{"compound": "LiNi2SbTe2", "space_group": "P63/mmc", "system": "(0001) face, slab: large", "method": "r2SCAN", "ΔE_H* (r2SCAN) [eV]": 0.17}
{"compound": "Ba2LaReO6", "space_group": "C2/m", "system": "(112) face", "method": "r2SCAN", "ΔE_H* (r2SCAN) [eV]": -0.30}
{"compound": "Mo9Zn7Al20", "space_group": "Fmmm", "method": "r2SCAN", "ΔE_H* (r2SCAN) [eV]": -0.57, "ΔE_N* (r2SCAN) [eV]": -1.27, "E_ads(H) − E_ads(N) (r2SCAN) [eV]": 0.70}
{"compound": "molybdenum digermanide (MoGe2)", "space_group": "P6222", "system": "(0001) face, slab: large", "method": "r2SCAN", "ΔE_H* (r2SCAN) [eV]": -0.38, "ΔE_S* (r2SCAN) [eV]": -1.40, "E_ads(H) − E_ads(S) (r2SCAN) [eV]": 1.02}
{"compound": "MnP-type nickel germanide", "system": "(011) face, slab: large", "method": "r2SCAN", "ΔE_H* (r2SCAN) [eV]": -0.19, "ΔE_S* (r2SCAN) [eV]": -0.83, "E_ads(H) − E_ads(S) (r2SCAN) [eV]": 0.64}
{"compound": "TaNb2Ge6", "space_group": "C222", "system": "slab: large", "method": "r2SCAN", "remark": "−0.40 eV on another face", "ΔE_H* (r2SCAN) [eV]": -0.14}
{"compound": "CaPdBi", "space_group": "Pnma", "system": "(101) surface, slab: large", "method": "r2SCAN", "ΔE_H* (r2SCAN) [eV]": -0.22, "r²SCAN adsorption energy of CO [eV]": -1.33, "atomic hydrogen adsorption energy minus CO adsorption energy from the r²SCAN meta-GGA [eV]": 1.11}
{"compound": "Pd3PtSb4", "space_group": "P2/m", "system": "(110) face", "method": "r2SCAN", "ΔE_H* (r2SCAN) [eV]": -0.11, "r²SCAN adsorption energy of CO [eV]": -0.76, "atomic hydrogen adsorption energy minus CO adsorption energy from the r²SCAN meta-GGA [eV]": 0.65}
{"compound": "iron monoboride (FeB)", "space_group": "Cmcm", "system": "(111) face", "method": "r2SCAN", "ΔE_H* (r2SCAN) [eV]": -0.43, "r²SCAN adsorption energy of CH3 [eV]": 0.13, "atomic hydrogen adsorption energy minus CH3 adsorption energy from the r²SCAN meta-GGA [eV]": -0.57}
{"compound": "CuRu2Br6", "space_group": "Cm", "system": "(001) face, slab: large", "method": "r2SCAN", "ΔE_H* (r2SCAN) [eV]": 0.48, "r²SCAN adsorption energy of CO [eV]": -0.66, "atomic hydrogen adsorption energy minus CO adsorption energy from the r²SCAN meta-GGA [eV]": 1.14}
{"compound": "Ti2TaIn2C2", "space_group": "R-3m", "system": "(0001) face, slab: large", "method": "r2SCAN", "ΔE_H* (r2SCAN) [eV]": 0.14}
{"compound": "Ni9Pd2B10", "space_group": "C2/m", "system": "(001) face", "method": "r2SCAN", "ΔE_H* (r2SCAN) [eV]": -0.27, "ΔE_S* (r2SCAN) [eV]": -1.31, "E_ads(H) − E_ads(S) (r2SCAN) [eV]": 1.04}